According to r2SCAN, a Tl dopant on a Ga site (5-fold site) in Ba2CuGa3Al4 (C222) (sublattice concentration 1/9) has a D(E) averaged from about 0.4 eV below to about 0.4 eV above EF of 0.337 states/eV per atom. At the r2SCAN level, a neutral Sn-on-La antisite (next to 2 La, 2 Pd and 5 Sn) in La4PdSn3 (Pmm2) (32-atom cell) shows an avg. 1NN radial relaxation around the defect (+ outward, − inward) of -0.023 angstrom and a maximum atomic displacement in the host lattice of 0.147 angstrom. At the r2SCAN level, a Bi dopant on a Sn site in AuIn3SnSb (Pmm2) (sublattice concentration 1/4) (remark: doubtful) shows a substitution energy of -0.12 eV. According to optB86b-vdW, the (101) surface of TaRh2 (I41/amd) (7.6 Å film) has a workfunction of 4.55 eV. At the HSE06 level, HfPtSi (Pnma) shows a calculated energy band gap of 0.00 eV. According to SevenNet-l3i5 (machine-learned potential), Mo3As2P (R32) has a K0 of 163 GPa. At the r2SCAN level, BaPdNiO4 (Imma) shows a length of lattice vector a of 6.241 angstrom, a cell length b of 6.257 angstrom and a c of 9.856 angstrom. According to PBEsol, S substituting for Se (site 1 of 3) in Cd3HgSe4 (Pmn21) (1 in 16) has a substitution energy of -0.09 eV. At the PBEsol level, the Y2NiF8(001) surface (C2/m) (8.6 Å thick film) shows an ionization energy of 5.30 eV. According to PBEsol, Ce3AlC (Pm-3m) has a D(E) averaged from about 0.4 eV below to about 0.4 eV above EF of 2.854 states/eV per atom, a spin polarisation near the Fermi level of 23.15 % and a largest single-site spin moment (m_max) of 0.291 Bohr magnetons. According to r2SCAN, La6SbBi3As2 (C2) has a D(E) averaged from about 0.4 eV below to about 0.4 eV above EF of 0.146 states/eV per atom. According to HISS, a freestanding sheet of W2Mo3Se10 has an ionization energy of 5.77 eV. According to MACE-MPA-0 (machine-learned potential), a Ni dopant on a Zn site in CZTS (I-4) (sublattice concentration 1/4) has a substitution energy of 1.06 eV. At the r2SCAN level, barium chromate (Cmcm) shows an electron effective mass of 1.61 m₀. At the HSEsol level, the Ga2MnWO8(010) surface (Cmmm) (10.0 Å thick film) (remark: doubtful: it includes the strain energy of another functional's geometry) shows a γ_surf of 0.33 J m⁻². At the r2SCAN level, a Te dopant on a Br site in a sheet of scandium bromide (sublattice concentration 1/24) shows a length of lattice vector a of 6.751 angstrom, a thickness between the outermost atoms of 3.421 angstrom, an avg. dopant–NN distance (2 neighbors) of 2.911 angstrom and a relative change in area per atom of 0.321 %. According to PBEsol, a neutral Mg monovacancy (site 1 of 2) in Mg2La (P63/mmc) (36-atom supercell) has a D(E) averaged from about 0.4 eV below to about 0.4 eV above EF of 1.070 states/eV per atom. According to r2SCAN, a neutral He interstitial in MnZrO3 (R3c) (40-atom cell) has a maximum atomic displacement in the host lattice of 0.154 angstrom. According to r2SCAN+rVV10, a Cd dopant on a Sn site in cassiterite (tin dioxide) (sublattice concentration 1/8) (remark: doubtful: the moment doesn't fit the electron count, so bands are partly filled on this k-mesh) has a total magnetic moment per cell of 1.82 Bohr magnetons and a largest single-site spin moment (m_max) of 0.235 Bohr magnetons. At the PBEsol level, Cd3Zn2TeSe4 (Cm) shows an electron effective mass of 0.06 m₀. According to PBEsol+SOC, the MnNiSn(110) surface (F-43m) (4.1 Å thick film) has a workfunction of 4.32 eV. According to rMS-RPBEl, the LaOsGe3(100) surface (I4mm) (8.8 Å thick film) (remark: doubtful: it includes the strain energy of another functional's geometry) has a γ_surf of 1.19 J m⁻². At the PBEsol level, Ti2CuAl (P21/m) shows an E_form of -0.21 eV per atom. According to DD-r2SCANH, a neutral F monovacancy (site 5 of 6) in CaTl2HgF6 (P1) (30-atom supercell) has a calculated highest occupied to lowest unoccupied eigenvalue gap of 2.607 eV, a total magnetic moment per cell of 1 Bohr magnetons and a largest single-site spin moment (m_max) of 0.281 Bohr magnetons.